PBE+U predicts that triclinic Cs2RbVF6 [P-1, triclinic] has a unit-cell parameter a of 6.638 angstrom, a b lattice parameter of 6.638 angstrom and a cell parameter along the c axis of 6.674 angstrom.

r²SCAN gives orthorhombic Mg2Ni2Al [Immm, orthorhombic] a unit-cell parameter a of 3.825 angstrom, a b lattice parameter of 5.108 angstrom, a cell parameter along the c axis of 7.705 angstrom, a crystallographic density Dx of 4.257 g cm⁻³, a mean nearest-neighbour distance of 2.485 angstrom and a min. Al–1NN distance of 2.347 angstrom.

r²SCAN predicts that orthorhombic Hf11Ru [Immm, orthorhombic] (-2.4% biaxial strain in the (010) plane) has a unit-cell parameter a of 4.661 angstrom, a b lattice parameter of 7.657 angstrom, a cell parameter along the c axis of 14.11 angstrom, a crystallographic density Dx of 13.61 g cm⁻³, a mean nearest-neighbour distance of 2.860 angstrom and a min. Ru–1NN distance of 2.697 angstrom.

As measured, Ti2AlC0.5N0.5 (alloy, hexagonal, P63/mmc) at ambient pressure has a density of 4.2 g/cm³ (polycrystal, experimental density). r²SCAN gives trigonal Ti4Al2CN [P-31m, trigonal] (at 15 GPa) a unit-cell parameter a of 5.099 angstrom, a cell parameter along the c axis of 13.24 angstrom, a crystallographic density Dx of 4.538 g cm⁻³, a mean nearest-neighbour distance of 2.220 angstrom, a min. Al–1NN distance of 2.734 angstrom and a maximum first-shell bond length around aluminum of 2.945 angstrom.

r²SCAN predicts that orthorhombic WTiIr2O8 [Cmm2, orthorhombic] (+1% biaxial strain in the (100) plane) has a unit-cell parameter a of 6.600 angstrom, a b lattice parameter of 6.788 angstrom, a cell parameter along the c axis of 5.975 angstrom, a crystallographic density Dx of 9.233 g cm⁻³, a mean nearest-neighbour distance of 1.935 angstrom and a min. O–1NN distance of 1.867 angstrom.

HSE gives tetragonal Sr2TiPtO6 [I4/m, tetragonal] a unit-cell parameter a of 5.520 angstrom, a cell parameter along the c axis of 7.883 angstrom, a crystallographic density Dx of 7.108 g cm⁻³ and a mean nearest-neighbour distance of 2.080 angstrom.

r²SCAN predicts that trigonal TaTi2SiC4 [P3m1, trigonal] has a unit-cell parameter a of 3.284 angstrom, a cell parameter along the c axis of 10.88 angstrom, a crystallographic density Dx of 5.768 g cm⁻³, a mean nearest-neighbour distance of 1.982 angstrom, a min. C–1NN distance of 1.878 angstrom and a maximum first-shell bond length around carbon of 2.128 angstrom.

HSE predicts that tetragonal Rb2GeClBr5 [I4mm, tetragonal] has a unit-cell parameter a of 7.522 angstrom, a cell parameter along the c axis of 10.57 angstrom, a crystallographic density Dx of 3.767 g cm⁻³, a mean nearest-neighbour distance of 2.723 angstrom, a min. Ge–1NN distance of 2.298 angstrom and a maximum first-shell bond length around germanium of 2.489 angstrom.

r²SCAN predicts that orthorhombic TiRuAl [Amm2, orthorhombic] (+3% uniaxial strain along [001]) has a unit-cell parameter a of 7.922 angstrom, a b lattice parameter of 5.174 angstrom, a cell parameter along the c axis of 9.083 angstrom, a crystallographic density Dx of 6.277 g cm⁻³, a mean nearest-neighbour distance of 2.574 angstrom and a min. Ti–1NN distance of 2.663 angstrom.

HSE predicts that Mg3ZnPb2S4Se2 [P1] (-1.5% biaxial strain in the (001) plane) has a unit-cell parameter a of 6.357 angstrom, a b lattice parameter of 7.345 angstrom, a cell parameter along the c axis of 7.663 angstrom, a crystallographic density Dx of 4.430 g cm⁻³, a mean nearest-neighbour distance of 2.491 angstrom and a min. Mg–1NN distance of 2.406 angstrom.

HSE predicts that tetragonal AgAl3Bi2Se2 [P-4m2, tetragonal] has a unit-cell parameter a of 4.289 angstrom, a cell parameter along the c axis of 12.33 angstrom, a crystallographic density Dx of 5.597 g cm⁻³, a mean nearest-neighbour distance of 2.596 angstrom, a min. Al–1NN distance of 2.500 angstrom and a maximum first-shell bond length around aluminum of 2.701 angstrom.

When PdSe2 (distorted pyrite-type orthorhombic, Pbca) is measured, the density is 6.77 g/cm³. r²SCAN gives pyrite-type PdSe2 a unit-cell parameter a of 6.237 angstrom, a crystallographic density Dx of 7.237 g cm⁻³, a mean nearest-neighbour distance of 2.466 angstrom, a min. Se–1NN distance of 2.390 angstrom and a maximum first-shell bond length around selenium of 2.617 angstrom.

GGA-PBEsol predicts that tetragonal FeCo2Ni [P4/mmm, tetragonal] has a unit-cell parameter a of 3.476 angstrom, a cell parameter along the c axis of 3.501 angstrom, a crystallographic density Dx of 9.123 g cm⁻³ and a mean nearest-neighbour distance of 2.458 angstrom.

HSE predicts that trigonal ScInPbCl6 [P312, trigonal] (+1% uniaxial strain along [0001]) has a unit-cell parameter a of 7.113 angstrom, a cell parameter along the c axis of 6.833 angstrom, a crystallographic density Dx of 3.215 g cm⁻³, a mean nearest-neighbour distance of 2.633 angstrom, a min. Sc–1NN distance of 2.505 angstrom and a maximum first-shell bond length around scandium of 2.505 angstrom.

HSE06+D3 predicts that AsS2 [C2/m] (-1% uniaxial strain along [010]) has a unit-cell parameter a of 12.31 angstrom, a b lattice parameter of 3.636 angstrom, a cell parameter along the c axis of 6.838 angstrom, a crystallographic density Dx of 3.303 g cm⁻³, a mean nearest-neighbour distance of 2.163 angstrom and a min. S–1NN distance of 2.051 angstrom.

GGA-PBEsol gives FeCo4Ni4 [I4/mmm] a unit-cell parameter a of 7.366 angstrom, a cell parameter along the c axis of 3.471 angstrom, a crystallographic density Dx of 9.281 g cm⁻³ and a mean nearest-neighbour distance of 2.442 angstrom.

r²SCAN predicts that tetragonal Sc4Fe [I4/m, tetragonal] (+3% uniaxial strain along [001]) has a unit-cell parameter a of 8.041 angstrom, a cell parameter along the c axis of 3.290 angstrom, a crystallographic density Dx of 3.680 g cm⁻³, a mean nearest-neighbour distance of 2.709 angstrom, a min. Fe–1NN distance of 2.709 angstrom and a maximum first-shell bond length around iron of 2.709 angstrom.

HSE predicts that rhombohedral HgZn3S2Se2 [R3m, rhombohedral] has a unit-cell parameter a of 3.996 angstrom, a cell parameter along the c axis of 39.77 angstrom, a crystallographic density Dx of 5.606 g cm⁻³, a mean nearest-neighbour distance of 2.415 angstrom, a min. S–1NN distance of 2.342 angstrom and a maximum first-shell bond length around sulfur of 2.415 angstrom.

rev-vdW-DF2 gives Zr2S2SeTe [Cm] (at 1 GPa) a unit-cell parameter a of 13.73 angstrom, a b lattice parameter of 3.718 angstrom, a cell parameter along the c axis of 6.449 angstrom, a crystallographic density Dx of 5.103 g cm⁻³, a mean nearest-neighbour distance of 2.625 angstrom and an average Zr-site bond length (6 nearest neighbors) of 2.677 angstrom.

r²SCAN gives a sheet of InGa2TeSe2 (+3% uniaxial strain in its plane, at right angles to a shortest lattice vector) a unit-cell parameter a of 3.928 angstrom, a b lattice parameter of 21.18 angstrom, a mean nearest-neighbour distance of 2.549 angstrom, a thickness between the outermost atoms of 5.257 angstrom, a min. Te–1NN distance of 2.641 angstrom and a maximum first-shell bond length around tellurium of 2.809 angstrom.

r²SCAN gives monoclinic Au2CuSn4 [C2/m, monoclinic] a unit-cell parameter a of 12.77 angstrom, a b lattice parameter of 4.186 angstrom, a cell parameter along the c axis of 7.081 angstrom, a crystallographic density Dx of 9.816 g cm⁻³, a mean nearest-neighbour distance of 2.700 angstrom and a conventional-cell β of 123.6 degrees.

r²SCAN predicts that rhombohedral Mg4Zn3O7 [R-3m, rhombohedral] (R-3m order with 14% unlike pairs) has a unit-cell parameter a of 2.991 angstrom, a cell parameter along the c axis of 51.34 angstrom, a crystallographic density Dx of 5.075 g cm⁻³ and a mean nearest-neighbour distance of 2.111 angstrom.

r²SCAN predicts that rhombohedral BaSrIrMg [R3m, rhombohedral] (+1.2% biaxial strain in the (0001) plane) has a unit-cell parameter a of 4.603 angstrom, a cell parameter along the c axis of 24.87 angstrom, a crystallographic density Dx of 4.819 g cm⁻³, a mean nearest-neighbour distance of 2.997 angstrom, a min. Ba–1NN distance of 3.388 angstrom and a maximum first-shell bond length around barium of 3.410 angstrom.

r²SCAN predicts that tetragonal CaPt2Au4 [I4/mmm, tetragonal] has a unit-cell parameter a of 6.896 angstrom, a cell parameter along the c axis of 5.461 angstrom, a crystallographic density Dx of 15.58 g cm⁻³, a mean nearest-neighbour distance of 2.788 angstrom, a min. Pt–1NN distance of 2.731 angstrom and a maximum first-shell bond length around platinum of 2.833 angstrom.

HSE06+D3 gives trigonal MgAl2GeO6 [P-3m1, trigonal] a unit-cell parameter a of 2.949 angstrom, a cell parameter along the c axis of 13.98 angstrom, a crystallographic density Dx of 3.893 g cm⁻³, a mean nearest-neighbour distance of 1.818 angstrom, a min. Al–1NN distance of 1.685 angstrom and a maximum first-shell bond length around aluminum of 1.804 angstrom.

r²SCAN gives hexagonal Zr3Rh2Ga4 [P-6, hexagonal] (at 8 GPa) a unit-cell parameter a of 6.836 angstrom, a cell parameter along the c axis of 3.636 angstrom, a crystallographic density Dx of 8.557 g cm⁻³, a mean nearest-neighbour distance of 2.610 angstrom, a min. Zr–1NN distance of 2.736 angstrom and a maximum first-shell bond length around zirconium of 3.044 angstrom.

HSE predicts that rhombohedral BaMgSeSO8 [R3, rhombohedral] (at 10 GPa) has a unit-cell parameter a of 4.822 angstrom, a cell parameter along the c axis of 20.89 angstrom, a crystallographic density Dx of 4.745 g cm⁻³, a mean nearest-neighbour distance of 1.689 angstrom, a min. Se–1NN distance of 1.626 angstrom and a maximum first-shell bond length around selenium of 1.638 angstrom.

r2SCAN+rVV10 predicts that ZnSnSCl2 [Cmcm] (-1.6% uniaxial strain along [001]) has a unit-cell parameter a of 3.834 angstrom, a b lattice parameter of 12.92 angstrom, a cell parameter along the c axis of 8.973 angstrom, a crystallographic density Dx of 4.289 g cm⁻³, a mean nearest-neighbour distance of 2.511 angstrom and a min. Sn–1NN distance of 2.639 angstrom.

r²SCAN gives monoclinic Cd3Hg2ZnTe6 [Cm, monoclinic] (-1.5% biaxial strain in the (001) plane) a unit-cell parameter a of 19.68 angstrom, a b lattice parameter of 4.519 angstrom, a cell parameter along the c axis of 9.311 angstrom, a crystallographic density Dx of 6.466 g cm⁻³, a mean nearest-neighbour distance of 2.762 angstrom and a min. Zn–1NN distance of 2.650 angstrom.

r²SCAN predicts that tetragonal HfRh2Cu [P4/mmm, tetragonal] has a unit-cell parameter a of 4.007 angstrom, a cell parameter along the c axis of 3.623 angstrom, a crystallographic density Dx of 12.79 g cm⁻³ and a mean nearest-neighbour distance of 2.701 angstrom.

In experiments on MoC (P-6m2), a = 2.898, c = 2.809 Å (WC type, 298 K) and the density is 8.65 g/cm³ (γ, hexagonal). r²SCAN predicts that γ-MoC [P-6m2, hexagonal] has a unit-cell parameter a of 2.914 angstrom, a cell parameter along the c axis of 2.821 angstrom, a crystallographic density Dx of 8.639 g cm⁻³, a mean nearest-neighbour distance of 2.196 angstrom and a smallest separation between any molybdenum atom and another atom of 2.196 angstrom.

GGA-PBEsol gives tetragonal BaSr3S4 [P4/mmm, tetragonal] a unit-cell parameter a of 4.301 angstrom, a cell parameter along the c axis of 12.13 angstrom, a crystallographic density Dx of 3.911 g cm⁻³ and a mean nearest-neighbour distance of 2.982 angstrom.